DFT results

[GAM] Ga5AlP2As4 (space group R3), +1.2% uniaxial strain along [1-100]: elastic strain energy = 1.044 meV per atom, stress along the uniaxial loading direction (positive for tension) = 1.329 GPa
[PBEsol] CdSnZn₂Te₄ (space group I4̄), -0.75% strain applied along the [001] axis: elastic strain energy = 0.092 meV per atom, stress along the uniaxial loading direction (positive for tension) = -0.118 GPa
[PBEsol] rock salt NaCl (space group Fm3̄m), (110) in-plane biaxial strain of +1.6%: elastic strain energy = 1.670 meV per atom, avg. in-plane stress (+ = tension) = 0.749 GPa
[PBEsol] wurtzite-stannite MgCu₂SiS₄, (001) in-plane biaxial strain of +0.5%: elastic strain energy = 0.411 meV per atom, avg. in-plane stress (+ = tension) = 0.718 GPa